| Compound | Symmetry | System | Method | Remark | Result |
|---|---|---|---|---|---|
| BPSG with an atomic ratio B:P:Si = 3:2:14 (modeled as Si28B6P4O75) | - | reaction Si-O + HF → Si-F + H-O of one molecule with one Si-O bond, attack on the Si of one SiO4 unit, at a 1.61 Å bond selected for a low-lying product, leaving O attached to 1 B and 1 Si at an angle of 130° | r²SCAN+rVV10 | not checked against measurements; the glass is a bond-switching model | reactant complex energy with respect to the isolated molecule and the empty glass -0.34 eV |
| isolated neutral Ne–Zr diatomic system | - | lowest-energy electronic solution found, interaction potential in units of the bare nucleus–nucleus Coulomb energy | scalar-relativistic r²SCAN | not checked against measurements; r2SCAN's free Zr atom has a configuration that isn't the lowest in CCSD(T) | screening function at an interatomic distance of 2.4 Å 8.12e-05; screening function at an interatomic distance of 2.6 Å 3.87e-05; screening function at an interatomic distance of 2.8 Å 1.74e-05 |
| the aqueous oxidation of the Si-H bond of Si(SiH3)3-H (a cluster model of silicon) by HOCl | - | 3 further explicit waters, etchant at 1 mol/L, one-step oxidation | DLPNO-CCSD(T)/CBS//B3LYP-D4 plus ωB97M-V/SMD solvation | this method missed its lab check; B3LYP-D4 and ωB97M-V disagree, so the saddle may be misplaced | Gibbs free energy barrier at 25 °C (largest rise from the reactants or any preceding minimum) 126.6 kJ mol⁻¹; common logarithm of the transition-state theory (TST) rate per bond per second in 1 molar etchant at 25 °C -9.4 |
| amorphous In-Zn oxide (In:Zn = 1:3) | - | Zn atom (bonded to 4 O; 2.64 Å from the defect) at interstitial H (charge -1; as a hydroxyl; nearest metals Zn at 2.2 Å, Zn at 2.3 Å, Zn at 2.4 Å, Zn at 2.6 Å and In at 2.8 Å) | r²SCAN | such values missed their lab check; a learned potential made the glass; it may ionize in a larger cell; metals trap two of the electrons, and in HSE06 such forms are almost never as stable as charge +1 | ⁶⁷Zn quadrupole coupling constant (C_Q) 40.0 MHz; EFG asymmetry parameter η 0.14 |
| the Σ17 (530)[001] symmetric tilt grain boundary in fcc Cu | - | - | PBEsol + Landauer transport | the same calculation in r2SCAN missed its lab check | specific resistance 0.135 fΩ m²; average probability of electron reflection 13.6 %; Landauer conductance per unit area 1.006 ×10¹⁵ S/m² |
| reaction WH(Cp)* → WH* + (Cp)* on W(110) | - | - | harmonic transition-state theory on rev-vdW-DF2 | this method missed its lab check on barriers | log10(k1/s⁻¹), forward step, T = 200 °C 6.8; log10(k1/s⁻¹), forward step, T = 300 °C 7.7; log10(k1/s⁻¹), forward step, T = 400 °C 8.4; 300 °C reverse rate constant per site at unit coverages, log10(k/s⁻¹) 11.1 |
| gaseous YCl3(OMe2)⁺ | - | doublet, cation of: trichloro(dimethyl ether)yttrium | ωB97X-D3(BJ) | - | distance from the Y centre to the nearest ligand Cl atom 2.393 Å; largest Y–Cl separation between centre and ligand 2.542 Å; yttrium–oxygen distance 2.229 Å; smallest angle between two Y–Cl bonds at the same Y atom 62 deg; largest Cl–Y–Cl bond angle 129 deg; smallest Cl–Y–O bond angle 109 deg |
| a-In-Zn-O (cation ratio In:Zn = 1:1) | - | O atom (neighbours In at 2.01 Å (which has 5 O), Zn at 2.08 Å (4 O), In at 2.12 Å (6 O), In at 2.38 Å (6 O)), quenched, defect-free, sample ID 2 | r²SCAN | not checked against measurements; a learned potential made the glass | initial-state chemical shift of the O 1s binding energy from its mean in the defect-free film -0.21 eV |
| amorphous form of InGaZnO4 | - | In atom (neighbours O at 2.08, 2.12, 2.12, 2.16 and 2.39 Å; nearest metal Zn at 3.25 Å; 2.48 Å from the defect) at an O vacancy (charge +1; the missing O was bonded to 1 In, 1 Ga and 1 Zn; nearest metals Ga at 1.9 Å, Zn at 2.3 Å, In at 2.5 Å, Zn at 3.2 Å and In at 3.4 Å) | LAK on r²SCAN geometries | a learned potential made the glass; it may ionize in a larger cell; this form is never the stable one in HSE06 | s-channel spin population in the atom's projector augmented-wave sphere 0.007 electrons; on-site p spin magnetisation within the PAW radius 0.002 electrons; d-orbital spin population in the atom's PAW sphere 0.002 electrons |
| HF2⁻-induced splitting of the Hf–O bond in a water-solvated hafnium silicate cluster (HfF3-OSi(OH)3) | - | pathway with the entering group first bound to the metal, at 1 M etchant with 3 more explicit waters | ωB97M-V/C-PCM//B3LYP-D4 | this method missed its lab check; includes the metal's uptake of water; the metal may hold too few waters; forms with a further bridge, which can be much lower, were left out | Gibbs energy change ΔG for forming the prereaction complex from the separated reactants at 25 °C -145.0 kJ mol⁻¹; Gibbs free energy change at 25 °C from the separated reactants to transition state 1 (Hf-F bond-forming step) -108.2 kJ mol⁻¹; free-energy difference at 25 °C (first intermediate, with the bond intact and a non-water entering group attached to the metal, minus separated reactants) -164.7 kJ mol⁻¹; ΔG of TS2 vs. separated reactants (H transfer, 25 °C) -146.1 kJ mol⁻¹; Gibbs free energy of the second intermediate (bond intact, new non-water ligand on the metal) relative to the separated reactants at 25 °C -146.5 kJ mol⁻¹; Gibbs free energy of TS3 (Hf-O bond cleavage) relative to the separated reactants at 25 °C -117.4 kJ mol⁻¹ |
| amorphous Ga2O3 | - | O atom (bonded to 3 Ga; 3.45 Å from the defect) at interstitial H (charge +1; as a hydroxyl; nearest metals Ga at 2.4 Å, Ga at 2.5 Å, Ga at 2.6 Å, Ga at 2.6 Å and Ga at 2.7 Å) | LAK on r²SCAN geometries | such values missed their lab check; a learned potential made the glass | electric quadrupole coupling constant C_Q of the O-17 nucleus 6.37 MHz |
| gas-phase dissociative ionization e⁻ + Hf(NMe2)3(OiPr) → Hf(NMe2)3⁺ + OiPr + 2 e⁻ | - | - | B2GP-PLYP-D3(BJ)//ωB97X-D3(BJ) | not checked against measurements | thermodynamic threshold energy at 0 K 10.65 eV |
| isolated neutral V–Pt diatomic system | - | lowest-lying electronic state obtained | scalar-relativistic r²SCAN | - | energy separation of the two lowest-lying electronic configurations found at an internuclear distance of 1.1 Å 0.31 eV; energy separation of the two lowest-lying electronic configurations found at an internuclear distance of 1.2 Å 0.09 eV; energy separation of the two lowest-lying electronic configurations found at an internuclear distance of 1.3 Å 0.33 eV; energy separation of the two lowest-lying electronic configurations found at an internuclear distance of 1.4 Å 0.68 eV; energy separation of the two lowest-lying electronic configurations found at an internuclear distance of 1.6 Å 0.98 eV; energy separation of the two lowest-lying electronic configurations found at an internuclear distance of 1.8 Å 0.52 eV |
| amorphous Al2O3 between W(110) electrodes with 6.2 more O per nm² | - | W atom (bonded to 3 O at 2.04 to 2.14 Å and 5 W at 2.65 to 3.12 Å; in the electrode's outer plane) in a stack | r²SCAN | one small model of the interface; the stack has a lower, rebuilt form | ground-state atoms-in-molecules (AIM) charge on W 0.86 e |
| SiCl2⁻ + SiH3⁺ ion-pair channel of gas-phase Si(SiH3)Cl2 under electron impact | - | - | r²SCAN-D4//ωB97X-D3(BJ) | not checked against measurements | thermodynamic threshold energy at 0 K 8.68 eV |
| O-precovered Ru(0001) (0.25 ML, hcp sites, 2×2) | - | surface Ru atom (bonded to O and 9 Ru, and to Sn of the adsorbate; 1.1 Å below the adsorbate-free surface's top heavy atom) beside intact adsorbed Sn(NMe2)4, surface coverage 0.99 nm⁻² | r²SCAN+rVV10 | at best metastable, as a reacted form is lower; a bond of the surface opens | bond length d(Ru-O) 1.99 Å; minimum Ru–Ru bond length 2.61 Å; largest bonded Ru–Ru distance 2.77 Å; distance from surface Ru to the bonded Sn atom of the adsorbate 2.89 Å |
| InAs (F-43m) with Zn on 3.7% of the In sites (6.6×10²⁰ cm⁻³) | - | periodic array of neutral dopants, at the undoped r2SCAN+rVV10 lattice, no spin-orbit coupling | TASK on r²SCAN geometries | not checked against measurements | VBM position above EF 0.205 eV; εc − εF 0.881 eV |
| bare Rh(111) | - | Si atom (in Cl2Si; bonded to 2 Cl, and to 3 Rh of the surface) of reacted SiH2Cl2 (split into Cl2Si (on Rh) and 2 × H (on Rh)), coverage 1.01 per nm² | PBEsol ΔSCF on r²SCAN+rVV10 geometries | its lab check passed, but had no case like this; other products may be lower | Si 2p3/2 BE (vs. EF, one-point calibration to experiment) 100.47 eV |
| a-InGaZnO (In:Ga:Zn = 2:3:1) | - | Ga atom (bonded to 4 O at 1.82 to 1.90 Å) (the lower in coupling of 2 such), quenched, defect-free, sample ID 1 | r²SCAN with semicore states | such values missed their lab check; a learned potential made the glass | ⁷¹Ga C_Q 13.0 MHz |
| Zn/O co-substituted wurtzite AlN (8.33% of cation sites Zn, 8.33% of anion sites O) | - | σ = 0, single SQS configuration, Al44Zn4N44O4 | r²SCAN | the same calculation in r2SCAN+rVV10 missed its lab check | kt2 (electromechanical coupling) 6.1 % |
| free-standing 2H-WS2 monolayer with Mn at the S site | - | - | dielectric-dependent range-separated hybrid r²SCAN | - | stable charge state at midgap Fermi level 0.00 e; q_max (stable charge states) 1 e; q_min (stable charge states) -1 e |
| antiperovskite Sc3InN | #221 | geometry optimized at the r²SCAN level | LAK | - | ρ₀λ figure of merit in the constant-mean-free-path approximation 19.5 ×10⁻¹⁶ Ω m² |
| NO adsorbed on N/Ti-terminated TiN(100) | - | - | r²SCAN+rVV10//rev-vdW-DF2 | the same calculation in rev-vdW-DF2 missed its lab check | E_ads (negative if bound) -2.07 eV; formation energy taking NH3(g), H2O(g) and H2(g) as reference states 2.39 eV |
| 3C-SiC | #216 | B_C | HSE06 | a lower state may be missing; not checked against measurements | zero-phonon line energy E_ZPL for capture of an electron by the defect with charge 0 1.54 eV; relaxation energy for electron capture in charge state 0 0.39 eV; mean energy of the phonons coupled to electron capture by a center of charge 0 88 meV; Huang–Rhys factor S (lower bound, electron capture, q = 0) 4.4; classical barrier for electron capture by multiphonon emission at a center of charge 0 0.85 eV; PL band maximum ħω_max for radiative capture of a CBM electron in charge state 0 1.15 eV |
| rutile SnO2 | P42/mnm | In on Sn's site next to a vacancy of O, charge +1, atom: Sn with 5 O at 1.95 to 2.04 Å, 2.3 Å from the defect | r²SCAN | - | ground-state partial charge on tin from Bader analysis 2.46 e; shift in the QTAIM atomic charge of Sn from its value in the defect-free crystal -0.12 e |
| bare Mo(110) | - | MoCl5 adsorbed on a full inhibitor layer of aniline (bound by aniline → C6H6N* + ½ H2; 2.6 per nm²), 1.54 nm² cell | transition-state theory on rev-vdW-DF2//r²SCAN+rVV10 | not checked against measurements; each molecule is taken to wait as the bound ion; the adsorbed precursor is ionized, so this holds only at about one per cell; with estimated vibrations | activation energy of non-dissociative desorption at 400 °C (Arrhenius) 1.70 eV; log10 of the molecular desorption rate constant in s⁻¹ at 250 °C 0.5; log10 of the molecular desorption rate constant in s⁻¹ at 400 °C 4.1; log10 of the molecular desorption rate constant in s⁻¹ at 550 °C 6.4 |
| Ru(0001)/amorphous HfO2/Ru(0001) stack | - | model's 45 Ru atoms bonded to twelve Ru in the electrode in a stack | PBEsol on r²SCAN geometries | atoms' shifts narrowly missed their lab check; one small model of the interface; the stack has a lower, rebuilt form | mean initial-state Ru 3d CLS relative to the average BE in the electrode interior 0.06 eV; minimum initial-state Ru 3d binding energy minus the mean value inside the electrode -0.04 eV; max. initial-state Ru 3d BE shift vs. the mean BE inside the electrode 0.20 eV |
| gas-phase dissociative ionization e⁻ + Mg(iPr)Cl → Mg(iPr) + Cl⁺ + 2 e⁻ | - | - | ωB97M-V//ωB97X-D3(BJ) | not checked against measurements | thermodynamic threshold energy at 0 K 17.87 eV |
| quartz (SiO2) | #154 | Mg_Si, charge -1, spin 1/2, about C1 symmetry, nucleus: Si with 4 O at 1.60 to 1.62 Å, 3.5 Å from the atom with the most spin | r²SCAN on HSE06 geometries | HSE06, which gave the structure, may spread the hole too far; the isotropic part lacks core polarization | isotropic hyperfine constant a(²⁹Si) 2.12 MHz; ²⁹Si anisotropic hyperfine parameter b (with A∥ = a + 2b) -0.34 MHz |
| hexagonal CdS | - | P_S | HSE06 | a charge may not be stable; not checked against measurements | zero-phonon line energy E_ZPL for capture of an electron by the defect with charge 0 1.42 eV; relaxation energy for electron capture in charge state 0 0.43 eV; mean energy of the phonons coupled to electron capture by a center of charge 0 26 meV; Huang–Rhys factor S (lower bound, electron capture, q = 0) 16.7; classical barrier for electron capture by multiphonon emission at a center of charge 0 0.57 eV; PL band maximum ħω_max for radiative capture of a CBM electron in charge state 0 0.99 eV |
| wurtzite GaN with Ca on 8.33% of the cation sites and Hf on 8.33% of the cation sites | - | (0001) film at -2% biaxial strain, one quasi-random Ga40Ca4Hf4N48 cell | LDA | not checked against measurements | ε⊥^S (static, E ⊥ c) 10.16; static dielectric constant parallel to c at constant strain, ε∥^S 12.12 |
| substrate-free Hf0.5Zr0.5O2 film with a thickness of 8 cation layers, cut parallel to the (011) plane of the polar Pca21 crystal | - | polar c axis, alternating Hf/Zr planes, 1 × (F⁻ added to the positive face, O → F on the negative face) per 37 Å² surface cell | r²SCAN+rVV10 | not checked against measurements | bond length averaged over cation layer 1 counting inward from the face toward which the polarization points 2.075 Å; bond length averaged over cation layer 2 counting inward from the face toward which the polarization points 2.134 Å; bond length averaged over cation layer 3 counting inward from the face toward which the polarization points 2.143 Å; bond length averaged over cation layer 4 counting inward from the face toward which the polarization points 2.140 Å; bond length averaged over cation layer 5 counting inward from the face toward which the polarization points 2.138 Å; bond length averaged over cation layer 6 counting inward from the face toward which the polarization points 2.137 Å |